We ran r2SCAN on Zr6Co23 (space group Fm-3m) and found that its enthalpy of formation is -0.2 eV/atom.

We ran r2SCAN+rVV10 on VTe2 (space group P-6m2) and found that its enthalpy of formation is -0.4 eV/atom.

We ran r2SCAN on Ba₆MgPd (space group Amm2) and found that its enthalpy of formation is -0.1 eV/atom.

When Rb2NdYSe4 (space group P2/m) is calculated with r2SCAN+rVV10, the enthalpy of formation is -2.0 eV/atom.

When Rb₃Pd₂Br₇ (space group I4/mmm) is calculated with r2SCAN+rVV10, the enthalpy of formation is -1.2 eV/atom.

When La₄Pt₃Te (space group P6₃/mmc) is calculated with r2SCAN, the enthalpy of formation is -1.4 eV/atom.

We ran r2SCAN on FeNi₂ (space group Cmcm) and found that its enthalpy of formation is -0.1 eV/atom.

When B2 LuRh is calculated with r2SCAN, the enthalpy of formation is -1.0 eV/atom.

We ran r2SCAN+U+rVV10 on FeW₂Cl₁₀ (space group C2/c) and found that its enthalpy of formation is -1.0 eV/atom.

When Ca₂Rh₂Zn₃Ga (space group Cm) is calculated with r2SCAN, the enthalpy of formation is -0.5 eV/atom.

When Mn2CrGa (space group Fm-3m) is calculated with r2SCAN, the enthalpy of formation is -0.2 eV/atom.

When Ca₃Cu₃Zn (space group C2/m) is calculated with r2SCAN, the enthalpy of formation is -0.1 eV/atom.